First-principles data

With PBEsol0, we obtain for tetragonal CuIn3P2S2 (space group P-4m2, tetragonal) a calculated max. energy gap near EF of 1.568 eV and a calculated occupied-unoccupied gap of 1.568 eV.

Calculations on trigonal TaRhP (space group P31m, trigonal) with DFT-LDA (remark: doubtful: the average over energy may be far from the value at the Fermi level itself, and can even change the other way) yield a density of states within about 0.4 eV of the Fermi energy of 0.532 states/eV per atom.

With HSE12, we obtain for trigonal RuTlTeO6 (space group P312, trigonal) a largest atomic spin magnetic moment of 1.220 μB.

With r2SCAN+D3(BJ)-ATM, we obtain for the (100) surface of tetragonal CaYSe2F (space group P4/nmm, tetragonal) (4.0 Å film) an ionisation energy of 5.5 eV.

With HSE, we obtain for a neutral vacancy on the gold sublattice (VAu) (next to 4 Al and 8 Pd) in tetragonal Pd4Au3Al (space group I4/mmm, tetragonal) (32-atom cell, from the pure elements) (remark: doubtful: it includes the strain energy of another functional's geometry) a formation energy E_f of 0.9 eV.

With DFT-LDA, we obtain for a film with its surfaces parallel to the (001) planes of IrRh2 (about 11 Å thick, with Cu for the outermost Ir) a workfunction of 5.0 eV.

Calculations on the (100) surface of IrPt3 (space group P4/nmm) (6.9 Å film) with r²SCAN yield a density of states within about 0.2 eV of the Fermi energy of 1.501 states/eV per atom.

With HISS+SOC, we obtain for the (100) surface of tetragonal SrRuNiSi2 (space group I-4m2, tetragonal) (4.0 Å film) (remark: doubtful: it includes the strain energy of another functional's geometry) a surface energy of 1.6 J m⁻².

With HSE, we obtain for O substituting for N in GaAlNSb (space group Cc) (1 in 8) a calculated max. energy gap near EF of 0.329 eV and a calculated occupied-unoccupied gap of 0.000 eV.

Calculations on the (10-10) surface of hexagonal YAuSi (space group P-62m, hexagonal) (6.0 Å film) with DFT-LDA yield a workfunction of 3.0 eV.

With DFT-LDA, we obtain for the (101) surface of SrRhGa (space group P4/nmm) (15.0 Å film) a density of states within about 0.2 eV of the Fermi energy of 0.601 states/eV per atom.

With mTASK, we obtain for Sc2AlN3 (space group I4/mmm) a mh* (harmonic average over directions) of 0.347 m_e.

With DFT-LDA, we obtain for Bi substituting for Te in Cd2Zn2Se3Te (space group C2) (1 in 4) a calculated occupied-unoccupied gap of 0.000 eV.

Calculations on the (110) surface of Co4AgAl5 (space group P4/mmm) (8.0 Å film) with r2SCAN+rVV10 yield a workfunction of 4.9 eV.

With rVV10, we obtain for neutral antisite tungsten on the niobium sublattice (WNb) (site 2 of 2) in rhombohedral NbWS4 (space group R3m, rhombohedral) (36-atom cell) a density of states within about 0.4 eV of the Fermi energy of 0.351 states/eV per atom.

With GGA-PBEsol, we obtain for a substitutional phosphorus impurity at the oxygen site (PO) in cubic RuO2 (ruthenium dioxide) (space group Pa-3, cubic) (1 in 32) a substitutional energy of 2.7 eV.

With TASK, we obtain for the (11-20) surface of rhombohedral Ag3Al4 (space group R-3m, rhombohedral) (4.4 Å film) (remark: doubtful: the cells may differ in a second way, such as a distortion that only some of them made, so their differences needn't come from the stated change) a workfunction of 4.1 eV.

With r²SCAN, we obtain for a substitutional arsenic impurity at the germanium site (AsGe) in tetragonal TaW4Ge2Si8 (space group I4/mmm, tetragonal) (12.5% As) a lattice constant a of 3.242 Å, a lattice parameter c of 39.75 Å, a mean dopant–neighbour distance over the 10 closest atoms of 2.708 Å and a change in average atomic volume of 0.045 %.

In the lab, MgWO4 (wolframite, P2/c) shows a highest zone-centre phonon of 916.8 cm⁻¹ (highest Raman-active mode (Ag); infrared modes not listed, Raman spectroscopy). With PET-OMat-S+D3(BJ) (machine-learned potential), we obtain for monoclinic MgWO4 (magnesium tungstate) (space group C2/c, monoclinic) (remark: without LO-TO splitting) a highest optical phonon frequency at Γ of 889 1/cm.

With HSE, we obtain for a substitutional ruthenium impurity at the silicon site (RuSi) (site 2 of 2) in monoclinic SiSe2 (silicon diselenide) (space group P21/c, monoclinic) (1 in 8) a calculated occupied-unoccupied gap of 0.923 eV.

Calculations on BaBiO3 (space group P-1) with DFT-LDA yield a density of states within about 0.4 eV of the Fermi energy of 0.068 states/eV per atom.

With PET-OMAD-S (machine-learned potential), we obtain for hexagonal Sc6RuSe2 (space group P-62m, hexagonal) a ΔEf of -0.9 eV/atom.

Calculations on the (110) surface of orthorhombic Rb2TeSe2 (space group Cmc21, orthorhombic) (6.3 Å film) with HSE yield an average nearest-neighbor distance of 2.911 Å, a slab thickness between the outermost nuclei of 5.649 Å and a minimum interatomic distance of 2.537 Å.

With GGA-PBEsol, we obtain for the (0001) surface of La3Co3Sb (space group P63/m) (8.5 Å film) a workfunction of 2.9 eV.

With GGA-PBEsol, we obtain for a neutral vacancy on the oxygen sublattice (VO) in trigonal RaFeTeO6 (space group P312, trigonal) (27-atom cell) (remark: doubtful: the cell isn't fully relaxed) a total spin magnetic moment of the cell of 8 μB and a largest atomic spin magnetic moment of 2.660 μB.

With HSE, we obtain for hexagonal LaPd3In2 (space group P63/mmc, hexagonal) a density of states within about 0.4 eV of the Fermi energy of 0.451 states/eV per atom.

With r²SCAN, we obtain for a neutral Nb-on-Ir antisite in NbIrNi4 (space group F-43m) (24-atom cell, from the pure elements) (remark: doubtful: it includes the strain energy of another functional's geometry) a formation energy E_f of 0.1 eV.

Calculations on the (110) surface of orthorhombic SrSn2Te3 (space group Pmc21, orthorhombic) (8.0 Å film) with HSE yield a surface energy of 0.3 J m⁻².

Calculations on tetragonal CaFe2SiP (space group I4mm, tetragonal) with HSE (remark: doubtful: it includes the strain energy of another functional's geometry) yield a ΔEf of -0.1 eV/atom.

Calculations on rhombohedral Ta2Mo5 (space group R-3m, rhombohedral) with GGA-PBEsol yield a density of states within about 0.2 eV of the Fermi energy of 0.462 states/eV per atom.

Calculations on a neutral vacancy on the mercury sublattice (VHg) in monoclinic HgZn3S3Te (space group Cm, monoclinic) (32-atom cell) with HSE yield a calculated occupied-unoccupied gap of 0.000 eV.

Calculations on the (110) surface of monoclinic Pd7Au3 (space group C2/m, monoclinic) (7.6 Å film) with GGA-PBEsol yield a calculated bandgap energy of 0.0 eV.